Calculated properties

AuScSnS3 [Cmcm] by DFT-r2SCAN → electric field gradient V_zz at Sc 2.26 ×10²¹ V/m², EFG asymmetry parameter η at the Sc site 0.08, Sc quadrupolar coupling constant C_Q (absolute value) 12.0 MHz, highest Sc NQR frequency 2.57 MHz, electric field gradient V_zz at Sn 13.2 ×10²¹ V/m², EFG asymmetry parameter η at the Sn site 0.70
Mn2MoSe4 [P1] by DFT-r2SCAN → formation energy -0.6 eV/atom
Ti2IrSe6 [C2/m] by r2SCAN+rVV10 → closest Ti–Se contact distance 2.45 angstrom, closest Ir–Se contact distance 2.51 angstrom
Ca4ScGa5 [P4/mmm] by DFT-r2SCAN → DOS at the Fermi level 0.42 per eV per atom
La2CuZn16 [R3m] by DFT-r2SCAN → ħω_p (intraband, unscreened) 3.73 eV, energy of the lowest-lying plasmon 12.41 eV, plasmonic figure of merit −ε′/ε″ at 633 nm 0.14, solar absorptivity of the opaque material 33 %, daylight transmittance of a 10 nm film 13 %, hyperbolic bandwidth 0.00 eV
La8CuMn7O24 [Pm-3m] by r2SCAN+U → magnetic moment per atom 0.7 μB per atom
NiAsO3 [P1] by r2SCAN+U → second-order elastic constant C11 180 GPa, second-order elastic constant C12 76.3 GPa, second-order elastic constant C13 100 GPa, second-order elastic constant C22 136 GPa, second-order elastic constant C23 61.5 GPa, second-order elastic constant C33 193 GPa
Mg2AuGa [P4/mmm] by DFT-r2SCAN → modulus of rigidity 23.0 GPa, E 62.2 GPa, Poisson's ratio ν 0.35, density ρ 7.29 g/cm3, bulk modulus 70.1 GPa, A_U 5.5